| Formula | Space group | Case | Method | ZPL energy for hole capture by the 0 charge state [eV] | Franck-Condon shift d_FC for capture of a hole by a center of charge 0 [eV] | Mean phonon energy ħω for hole capture at q = 0 [meV] | Huang–Rhys factor (lower bound) for hole capture in the 0 charge state | ΔE_b (classical, nonradiative hole capture, q = 0) [eV] | Photoluminescence peak energy for radiative recombination of a valence-band hole with the defect in charge state 0 [eV] |
|---|---|---|---|---|---|---|---|---|---|
| tetragonal Li8N2Se | I41md | substitutional F on the Se site (F(Se)) | r2SCAN with HSE06 band edges | 1.76 | 0.64 | 55 | 11.6 | 0.49 | 1.12 |